Computed values

Crystal	System	Method	Remark	Initial-state O 1s binding-energy shift (relative to its element's mean in the defect-free film) [eV]	Initial-state O 1s binding-energy shift (relative to the same atom without the defect) [eV]
amorphous In-Ga-Zn-O (In:Ga:Zn = 1:3:6)	O atom (bonded to 1 In, 1 Ga and 2 Zn; 2.63 Å from the defect) at an O vacancy (charge 0; the missing O was bonded to 1 Ga and 3 Zn; nearest metals Zn at 1.5 Å, Ga at 1.5 Å, Zn at 2.0 Å, Zn at 2.3 Å and Zn at 3.4 Å)	DFT-r2SCAN	not checked against measurements; a learned potential made the glass; with the core hole its sign may differ	0.26	0.18
low-density non-crystalline InGaZnO₄ (mass density 5.24 g/cm³)	O atom (bonded to 1 In, 1 Ga and 1 Zn; 3.36 Å from the defect) at interstitial H (charge +1; as a hydroxyl; nearest metals Ga at 2.4 Å, Ga at 2.5 Å, Ga at 2.5 Å, Ga at 2.6 Å and Zn at 2.8 Å)	DFT-r2SCAN	not checked against measurements; a learned potential made the glass; without the cell's charged background, about 0.2 eV higher per unit of positive charge; with the core hole its sign may differ	-0.01	0.50